Computed values

## Sc3Bi2Se (space group Fddd)
r²SCAN results
rms electron velocity at the Fermi level: 4.57 10⁵ m/s
ħω_p,a: 3.09 eV
b-axis plasma energy ħω_p: 3.18 eV
Drude plasma frequency for E ∥ c: 2.87 eV

## YGaTeO6 (space group P-31c)
r²SCAN results
lattice thermal conductivity along the a axis at 300 K from the Boltzmann transport equation with r2SCAN: 11.62 W/mK
lattice thermal cond. κ$_{latt}$ ∥ b (T = 300 K, r2SCAN, Boltzmann eq.): 11.62 W/mK
lattice thermal conductivity κ$_L$ in the c direction at 300 K from the phonon BTE with the r2SCAN functional: 9.16 W/mK
phonon mean free path at 50% cumulative lattice thermal conductivity at 300 K (BTE, r2SCAN): 54.6 nm
average lattice thermal conductivity κ$_L$ at 300 K without isotope scattering (Boltzmann transport equation, r2SCAN): 10.89 W/mK
four-phonon scattering rate of heat-carrying phonons normalized to their total rate at 300 K (Boltzmann equation, r2SCAN functional): 2.6 %

## InTa7O19 (space group P-6c2)
r²SCAN+rVV10 results
E$_{form}$: -3.00 eV per atom

## hexagonal PrCuIn (space group P-62m, #189)
r²SCAN+rVV10 results
bandwidth of hyperbolic dispersion: 0.00 eV
chroma: 5
CIELAB lightness: 78.2
red–green coordinate a*: -3
b* (yellowness/blueness): 4
lowest of the three principal plasma energies: 2.31 eV

## trigonal Nb$_3$B$_2$ (space group P-3m1, #164)
r²SCAN+rVV10 results
E$_{form}$: -0.43 eV per atom

## orthorhombic SnVO$_4$ (space group Cmmm, #65)
HSE06, on the structure from r²SCAN+U results
high-frequency dielectric constant (HSE06): 5.30

## α-Li$_2$O
HSE06 results
E$_{form}$: -1.89 eV per atom
experiment: formation enthalpy = -596 kJ/mol (298 K)

## rhombohedral Sc$_2$BiSe (space group R-3m, #166)
r²SCAN+rVV10 results
degree of current spin polarization (negative when minority-spin dominated): 0.00 %
rms electron velocity at the Fermi level: 4.89 10⁵ m/s
ω$_p$,min over all directions: 2.92 eV
resistivity–mean free path product: 18.1 10⁻¹⁶ Ω m²
ρ$_{0λ}$ along the optimal transport axis: 15.4 10⁻¹⁶ Ω m²
ρ$_{0λ}$ along the worst transport axis: 28.3 10⁻¹⁶ Ω m²

## orthorhombic Li$_2$CoF$_4$ (space group Imma, #74)
r²SCAN+U results
remark: without scattering by spins
κ$_L$ along a at 300 K (BTE, r2SCAN+U): 4.42 W/mK
lattice thermal conductivity along the b axis at 300 K (BTE, r2SCAN+U): 6.24 W/mK
r²SCAN+U Boltzmann transport lattice thermal conductivity κ$_{lat}$ along [001] at 300 K: 4.19 W/mK
largest eigenvalue of κ$_{lat}$ (r2SCAN+U, phonon BTE, T = 300 K): 6.24 W/mK
average κ$_L$ at 300 K without isotope scattering (r2SCAN+U, phonon BTE): 4.96 W/mK

## BiRhTe (space group P213)
r²SCAN+rVV10 results
E$_{form}$: -0.44 eV per atom

## tetragonal Ag$_2$ZnSnTe$_4$ (space group I-4, #82)
r²SCAN+rVV10 results
volume: 31.6 Å³ per atom

## rhombohedral CeNi(BO$_3$)$_2$ (space group R-3, #148)
r²SCAN+U results
computed E$_g$: 1.53 eV